First-principles data

formula	symmetry	case	method	Cl(3p)- and Tl(6s)-corrected PBEsol-1/2 electronic gap [eV]
ZnTl<sub>3</sub>Cl<sub>5</sub>	I4/mcm	shells: Cl 3p Tl 6s	PBEsol-1/2 on Cl 3p and Tl 6s	4.53